First-principles data

1. OH-terminated α-cristobalite SiO$_2$(101) bearing 4.9 single Si–OH groups per square nanometer, adsorbed product of the step O-SiMe3* + SiH2Cl2 → O-SiH2Cl* + SiMe3Cl (earlier: SiMe3(NMe2) binds at O-H and loses NMe2 as HNMe2), adsorption density 0.61 nm⁻²: r2SCAN on r2SCAN+rVV10 geometries (remark: the product may have lower forms) shift of the vacuum level by the adsorbate (relative to the adsorbate-free surface) -0.21 eV
2. O vacancy with one extra H atom near the interface between (001)-oriented bixbyite In$_2$O$_3$ and an amorphous Al$_2$O$_3$ overlayer, in bixbyite In$_2$O$_3$, 7.3 Å from interface 1: r²SCAN (remark: one site in one model; one charge is only metastable; the passivant doesn't stay bonded at the defect; its depth differs with its charge; the same calculation in HSE06 missed its lab check) transition level above valence band of bixbyite In2O3 (+3/+2) 2.34 eV
3. bare Ru(0001), O atom (bonded to C, and to Ru of the surface; accepting an H bond from O) of intact adsorbed hexafluoroacetylacetone (enol), coverage 0.99 per nm²: RPBE ΔSCF on r2SCAN+rVV10 geometries (remark: not checked against measurements) core-level O 1s binding-energy shift (relative to O bonded to C in gaseous Hhfac, after adding the adsorbate-free surface's work function) -3.32 eV
4. transition state of the gas-phase oxidative addition Rh(acac) + CH4 → RhH(acac)(CH3), triplet path; acac: acetylacetonate: ωB97X-D3(BJ) C-H distance (breaking bond) 1.72 Å, C-H Mayer bond order (breaking bond) 0.26, Rh-C distance (forming bond) 2.06 Å, Rh-C Mayer bond order (forming bond) 0.84, Rh-H distance (forming bond) 1.56 Å, Rh-H Mayer bond order (forming bond) 0.74
5. amorphous In-Ga-Zn oxide (In:Ga:Zn = 5:1:6), Zn atom (bonded to 4 O; 3.77 Å from the defect) at interstitial H (charge -1; as H on metal; nearest metals Zn at 1.7 Å, Zn at 1.8 Å, Zn at 2.7 Å, Zn at 3.1 Å and Zn at 3.2 Å): LAK on r2SCAN geometries (remark: such values missed their lab check; a learned potential made the glass; usually not the lowest form at this charge) quadrupole coupling C_Q of ⁶⁷Zn 30.1 MHz
6. TiN(100) (clean surface), reaction [C5H4N]* + Mo(PhEt)2 → [C5H4N]Mo(PhEt)* + PhEt (Mo(PhEt)2 = bis(ethylbenzene)molybdenum) at a full inhibitor layer of pyridine (bound by pyridine → C5H4N* + ½ H2; 4.5 per nm²), less one molecule per cell,, lateral cell area: 1.78 nm²: optB88-vdW//r2SCAN+rVV10 (remark: not checked against measurements; a spectator ligand has slipped on or left its metal; a structure isn't fully relaxed) reaction energy (from the separated reactants to the adsorbed products) 0.56 eV, reaction energy (from the separated reactants to the separated products) 1.38 eV
7. conversion of adsorbed CH$_3$ and adsorbed oxygen into adsorbed CH$_2$ and adsorbed OH on Rh(111): RPBE//rev-vdW-DF2 activation barrier from the separately adsorbed reactants 1.37 eV
8. gaseous ZrCl3(NEtMe), name: trichloro(ethylmethylamido)zirconium: ωB97X-D3(BJ) largest Cl-Zr-N angle 108 degrees
9. MoO$_2$Br$_2$(ads) → MoO$_2$Br(ads) + Br(ads) on Mo(110) at an O precoverage of 10.7 nm⁻², simulation cell of 1.12 nm² in the surface plane: rev-vdW-DF2 (remark: this method missed its lab check on clean surfaces' barriers; the layer has a lower arrangement that the search missed; the barrier may be too high, as the path starts above the reactants' lowest state; the layer rearranges into a higher form than its reference, and a lower one may exist) energy of the transition state relative to the gas-phase reactant -2.28 eV, energy of the transition state less that on the clean surface, both relative to the gas 2.89 eV
10. aqueous cleavage of the Si-N bond of SiF-NH at a corner of the cage Si4(NH)6, whose other corners bear H (a cluster model of silicon nitride) by water, microsolvated by 3 additional waters, in pure water, associative channel: r2SCAN-D4/SMD//B3LYP-D4 (remark: this method missed its lab check; ωB97M-V's Si-N barriers are far below those from measured etch rates) Gibbs energy barrier at 25 °C (largest rise from the reactants or any minimum reached first) 61.5 kJ/mol, log10 of the Eyring rate per bond in s⁻¹ (25 °C, in pure water) 2.0
11. wurtzite aluminum nitride, vacancy-assisted diffusion of substitutional Ge on Al sites, path: the lowest for long-range travel within one plane, charge -2: HSE (remark: a rival form or path lies close; not checked against measurements) migration volume (positive if pressure raises the barrier) -1.6 Å³, slope of the migration barrier with tensile biaxial strain in the (001) plane 89 meV/%, slope of the migration barrier with tensile strain under uniaxial stress along [100] (minimum over orientations) -25 meV/%, slope of the migration barrier with tensile strain under uniaxial stress along [100] (maximum over orientations) 145 meV/%
12. vacancy-compensated Be-doped wurtzite Al$_{0.75}$Sc$_{0.25}$N (Be on 12.5% of cation sites, vacancies on 4.17% of N sites), single-domain, fully relaxed Al$_{30}$Sc$_{12}$Be$_6$N$_{46}$ supercell, one special quasi-random structure: HSE (remark: the same calculation in r2SCAN+rVV10 missed its lab check; functionals disagree widely) piezoelectric constant d33 4.8 pm/V, piezoelectric constant d33,f of a clamped film (along c) -1.68 pm/V
13. amorphous In-Ga-Zn oxide (In:Ga:Zn = 1:1:2), In atom (bonded to 5 O; 2.47 Å from the defect) at an O vacancy (charge 0; the missing O was bonded to 2 In and 2 Zn; nearest metals Zn at 1.7 Å, In at 1.8 Å, In at 2.5 Å, Zn at 2.6 Å and Zn at 3.5 Å): r²SCAN (remark: such values missed their lab check, which had only other elements; a learned potential made the glass) quadrupole coupling C_Q of ¹¹⁵In 215 MHz, field-gradient asymmetry η 0.30
14. GaN(10-10), with one NH2 on each top Ga and one H on each top N, reaction NH2* + aniline → NHPh* + NH3 (surface group's replacement), 0.99 nm² cell: r2SCAN+rVV10 (remark: not checked against measurements) activation barrier (from the adsorbed state) 1.44 eV, transition-state energy (relative to the separated reactants) 0.71 eV, reverse barrier (from the adsorbed products) 1.42 eV, overall barrier (largest rise from any state to a later one, desorption included) 1.44 eV
15. SiMe3(NHSiMe3) adsorbed on bare Ge(100), with buckled dimers (p(2×2)), coverage 0.78 per nm², intact: ωB97M-V//r2SCAN+rVV10 (remark: the same calculation in r2SCAN+rVV10 missed its lab check) adsorption energy (negative if bound) -1.02 eV
16. clean α-MoO$_3$(010), ligand transfer O* + BF3 → O-BF2* + F*, which hands F to a top Mo atom (originally bonded to 6 O), lateral cell area of 1.29 nm²: r2SCAN+rVV10 (remark: a structure isn't fully relaxed; the slab may be too thin) zero-point correction to the reaction energy (from the separated reactants to the product) 0.03 eV
17. amorphous In-Zn oxide (In:Zn = 1:2), In atom (bonded to 6 O at 2.18 to 2.38 Å), defect-free, quenched sample 1: r²SCAN (remark: such values missed their lab check, which had only other elements; a learned potential made the glass) quadrupole coupling C_Q of ¹¹⁵In 90 MHz, field-gradient asymmetry η 0.78
18. (101)-oriented TiO$_2$/SnO$_2$ superlattice in the rutile structure, alternating 1 and 1 cation planes, zero stress, space group Pc, ideal rutile axes: r2SCAN+rVV10 (remark: not checked against measurements; undoped rutile TiO2 comes out much too soft) mean polar displacement of Ti along a 0.107 Å, mean polar displacement of Ti along b 0.000 Å, mean polar displacement of Ti along c 0.051 Å
19. ScPdSn [P-62c], r2SCAN structure: r²SCAN product ρλ of resistivity and mean free path (constant mean free path, along a) 76.3 ×10⁻¹⁶ Ω m², product ρλ of resistivity and mean free path (constant mean free path, along c) 21.9 ×10⁻¹⁶ Ω m², product ρλ of resistivity and mean free path (constant mean free path, from the conductivity's mean over directions) 41.7 ×10⁻¹⁶ Ω m²
20. the gas-phase dissociative electron attachment e⁻ + GeHI3 → GeI3 + H⁻: PBE0-D3(BJ)//ωB97X-D3(BJ) (remark: not checked against measurements) thermochemical threshold energy at 0 K 2.22 eV
21. amorphous gallium zinc oxide with an atomic Ga:Zn ratio of 2:1, O atom (bonded to 2 Ga and 1 Zn; 3.56 Å from the defect) at an O vacancy holding one H (charge -1; as H on metal; the missing O was bonded to 3 Ga; nearest metals Ga at 1.4 Å, Ga at 1.6 Å, Ga at 2.2 Å, Ga at 3.4 Å and Zn at 3.4 Å): r²SCAN (remark: not checked against measurements; a learned potential made the glass; metals trap two of the electrons, and in HSE06 such forms are almost never as stable as charge +1; without the cell's charged background, about 0.2 eV higher per unit of positive charge; with the core hole its sign may differ) initial-state O 1s binding-energy shift (relative to its element's mean in the defect-free film) -0.31 eV, initial-state O 1s binding-energy shift (relative to the same atom without the defect) 0.02 eV
22. fluorine interstitial in melt-quenched amorphous InGaZnO$_4$ (3 K/ps), mean over 3 sites with 1 Ga + 2 Zn around the defect's anion, Fermi level at the conduction band minimum, against ½F2: HSE (remark: a learned potential made the glass; not checked against measurements) formation energy (charge -1) -2.88 eV
23. reaction MoCp2* → Mo(Cp)* + (Cp)* on Si-terminated tetragonal MoSi2(112): rev-vdW-DF2 (remark: the saddle is mainly another motion than the bond's breaking) Mo-C distance in the transition state (breaking bond) 2.69 Å, magnitude of the transition state's imaginary frequency (rigid slab) 149 cm-1, net Bader charge on the adsorbate in the transition state -0.55 e, zero-point correction to the forward barrier -0.04 eV
24. 4H-SiC [P63mc], B on C's site next to F on C's site, 4H polytype, charge +2, Cs symmetry, local vibrational mode: the highest of 2, mainly a stretch of Si-B: r²SCAN (remark: may lie within the host's longitudinal optical band) harmonic wavenumber 992 cm-1, harmonic wavenumber (¹⁰B in place of ¹¹B at the defect's B) 1025 cm-1, harmonic wavenumber (³⁰Si in place of ²⁸Si at a Si 1.84 Å from the defect's B) 988 cm-1